K2GeBr4 in I4/mmm by PBEsol → density 3.250 g/cm³, mean distance to the nearest neighbour 2.857 Å, lattice constant a 5.418 Å, lattice constant c 16.38 Å, mean distance from the K site to its 9 nearest neighbours 3.637 Å
Al₄Ni₃Ag in No. 115 by r²SCAN → density 6.157 g/cm³, mean distance to the nearest neighbour 2.514 Å, lattice constant a 3.692 Å, lattice constant c 7.752 Å, mean distance from the Al site to its 12 nearest neighbours 2.659 Å
C₉H₆FNO₃Te in No. 2 by HSE06+D3 → density 2.276 g/cm³, mean distance to the nearest neighbour 1.285 Å, lattice constant a 6.351 Å, lattice constant c 11.45 Å, mean distance from the Te site to its 4 nearest neighbours 1.892 Å
hcp rubidium in No. 194 by PBEsol → density 1.639 g/cm³, mean distance to the nearest neighbour 4.937 Å, lattice constant a 4.994 Å, lattice constant c 8.016 Å, shortest distance from Rb to another atom 4.937 Å; vs expt.: Rb (Im-3m): density = 1.53 g/cm³ (at STP)
AgAu₄SbSn₂ in No. 25 by PBEsol → density 12.41 g/cm³, mean distance to the nearest neighbour 2.781 Å, lattice constant a 5.471 Å, lattice constant b 6.628 Å, lattice constant c 4.629 Å, mean distance from the Sb site to its 12 nearest neighbours 3.188 Å
TaWN₂ in No. 164 by r²SCAN → density 15.62 g/cm³, mean distance to the nearest neighbour 2.206 Å, lattice constant a 2.873 Å, lattice constant c 17.53 Å, mean distance from the W site to its 6 nearest neighbours 2.196 Å
ZrTaReMoS₈ in No. 25 by r2SCAN+D3(BJ) → density 5.873 g/cm³, mean distance to the nearest neighbour 2.422 Å, lattice constant a 3.276 Å, lattice constant b 12.22 Å, lattice constant c 5.727 Å, mean distance from the Re site to its 6 nearest neighbours 2.396 Å
Zn7PbSe7Te in P3m1 by HSE06 → density 5.479 g/cm³, mean distance to the nearest neighbour 2.515 Å, lattice constant a 4.097 Å, lattice constant c 28.05 Å, mean distance from the Pb site to its 4 nearest neighbours 2.927 Å